When RbLuSe2 (rubidium lutetium selenide) in No. 166 is calculated with r²SCAN, the D_calc is 5.90 g/cm3, the signed distance to the hull of all other phases (positive above) is -177 meV atom⁻¹ and the atomisation energy per atom is 4.49 eV/atom. When FeRu3O8 (iron ruthenium oxide) in No. 71 is calculated with r²SCAN, the D_calc is 6.45 g/cm3, the atomisation energy per atom is 5.12 eV/atom and the density of states at the Fermi level is 0.204 per eV per atom. We ran r²SCAN on Na6Si2Se7 in No. 15 and found that its D_calc is 3.21 g/cm3, its signed distance to the hull of all other phases (positive above) is -6 meV atom⁻¹ and its atomisation energy per atom is 3.33 eV/atom. In experiments on Na6Si2Se7 (monoclinic), the density is 3.24 g/cm³. When Mn3Co4Si (manganese cobalt silicide) in No. 139 is calculated with r²SCAN, the D_calc is 7.97 g/cm3, the signed distance to the hull of all other phases (positive above) is 39 meV atom⁻¹, the atomisation energy per atom is 4.44 eV/atom and the density of states at the Fermi level is 0.54 per eV per atom. When Zr2NiGe2 in C2/m is calculated with r²SCAN, the D_calc is 7.61 g/cm3, the signed distance to the hull of all other phases (positive above) is 18 meV atom⁻¹, the atomisation energy per atom is 5.59 eV/atom and the density of states at the Fermi level is 0.57 per eV per atom. When K2MoF5 (potassium molybdenum fluoride) in No. 62 is calculated with r²SCAN+U, the D_calc is 3.36 g/cm3 and the signed distance to the hull of all other phases (positive above) is 2 meV atom⁻¹. We ran r²SCAN+rVV10 on ordered CdSe0.25S0.75 in No. 31 and found that its D_calc is 5.02 g/cm3, its signed distance to the hull of all other phases (positive above) is 2 meV atom⁻¹ and its atomisation energy per atom is 2.93 eV/atom. When MoCoAs (molybdenum cobalt arsenide) in No. 62 is calculated with r²SCAN, the D_calc is 9.58 g/cm3, the signed distance to the hull of all other phases (positive above) is 94 meV atom⁻¹, the atomisation energy per atom is 4.53 eV/atom and the density of states at the Fermi level is 0.27 per eV per atom. We ran r²SCAN on the Fe-Co-Pt compound Fe2CoPt5 in No. 55 and found that its D_calc is 16.78 g/cm3, its signed distance to the hull of all other phases (positive above) is 0 meV atom⁻¹, its atomisation energy per atom is 5.60 eV/atom and its density of states at the Fermi level is 0.47 per eV per atom. We ran r²SCAN on Ti8CN7 in No. 225 (spin polarization neglected) and found that its D_calc is 5.35 g/cm3, its atomisation energy per atom is 6.75 eV/atom and its density of states at the Fermi level is 0.381 per eV per atom. We ran r²SCAN on Ca6ZrO8 (calcium zirconium oxide) in No. 225 and found that its D_calc is 3.51 g/cm3, its signed distance to the hull of all other phases (positive above) is 16 meV atom⁻¹ and its atomisation energy per atom is 6.06 eV/atom. We ran r²SCAN on ZrInSn in Cmcm and found that its D_calc is 7.91 g/cm3, its signed distance to the hull of all other phases (positive above) is 6 meV atom⁻¹, its atomisation energy per atom is 4.20 eV/atom and its density of states at the Fermi level is 0.46 per eV per atom. When Sm8HfPd7Sb16 (samarium hafnium palladium antimonide) in No. 119 is calculated with r²SCAN, the D_calc is 8.64 g/cm3, the signed distance to the hull of all other phases (positive above) is 60 meV atom⁻¹ and the density of states at the Fermi level is 0.54 per eV per atom. We ran r²SCAN on CsAlTiO4 (cesium aluminum titanium oxide) in No. 44 and found that its D_calc is 3.50 g/cm3, its signed distance to the hull of all other phases (positive above) is 13 meV atom⁻¹ and its atomisation energy per atom is 5.96 eV/atom. We ran r²SCAN+rVV10 on Ca35ZrN12Te18 in No. 1 and found that its D_calc is 4.07 g/cm3, its signed distance to the hull of all other phases (positive above) is 52 meV atom⁻¹, its atomisation energy per atom is 4.37 eV/atom and its density of states at the Fermi level is 0.00 per eV per atom. We ran r²SCAN on Ba5Si2N6 in No. 19 and found that its D_calc is 5.60 g/cm3, its signed distance to the hull of all other phases (positive above) is 1 meV atom⁻¹ and its atomisation energy per atom is 4.80 eV/atom. We ran r²SCAN+rVV10 on the Zr-Ti-Ga compound ZrTi2Ga5 in No. 127 and found that its D_calc is 6.88 g/cm3, its signed distance to the hull of all other phases (positive above) is 25 meV atom⁻¹, its atomisation energy per atom is 4.42 eV/atom and its density of states at the Fermi level is 0.44 per eV per atom. We ran GGA-PBEsol on zvyagintsevite (Pd3Pb) and found that its D_calc is 13.29 g/cm3, its signed distance to the hull of all other phases (positive above) is -70 meV atom⁻¹ and its density of states at the Fermi level is 0.20 per eV per atom. In the lab, it shows a density of 13.32 g/cm³ (zvyagintsevite). We ran r²SCAN+rVV10 on RhCd7Zn8Sn16Sb32 in No. 81 and found that its D_calc is 5.77 g/cm3, its signed distance to the hull of all other phases (positive above) is 40 meV atom⁻¹, its atomisation energy per atom is 2.76 eV/atom and its density of states at the Fermi level is 0.17 per eV per atom. When Ca2NiTeO6 in No. 14 is calculated with r²SCAN+U+rVV10, the D_calc is 5.23 g/cm3 and the signed distance to the hull of all other phases (positive above) is -21 meV atom⁻¹. We ran r²SCAN on Ni2PtSi4 (nickel platinum silicide) in No. 166 and found that its D_calc is 7.43 g/cm3, its signed distance to the hull of all other phases (positive above) is 2 meV atom⁻¹, its atomisation energy per atom is 5.29 eV/atom and its density of states at the Fermi level is 0.25 per eV per atom. We ran r²SCAN on IrN2 (iridium nitride) in No. 14 and found that its D_calc is 13.32 g/cm3, its signed distance to the hull of all other phases (positive above) is 315 meV atom⁻¹ and its atomisation energy per atom is 5.24 eV/atom. We ran r²SCAN on AuSi15B8P8 in No. 5 and found that its D_calc is 3.22 g/cm3, its signed distance to the hull of all other phases (positive above) is 111 meV atom⁻¹, its atomisation energy per atom is 4.82 eV/atom and its density of states at the Fermi level is 0.10 per eV per atom. We ran r²SCAN on stannite-type Cu2HgSnTe4 and found that its D_calc is 6.56 g/cm3, its signed distance to the hull of all other phases (positive above) is 0 meV atom⁻¹ and its atomisation energy per atom is 2.76 eV/atom. Experimentally, it has a density of 6.7539 g/cm³ (tetragonal, calculated from lattice parameters, X-ray diffraction).